Calculated properties

[DFT (r2SCAN)] CaHgPb(11-24) slab (space group P63/mmc, No. 194), CaHgPb-terminated, with CaHgPb beneath: workfunction = 3.70 eV
[DFT (r2SCAN)] B2CrMg2Rh5(001) slab (space group P4/mbm, No. 127), Mg2CrB2-terminated, with 5 Rh beneath: workfunction = 3.28 eV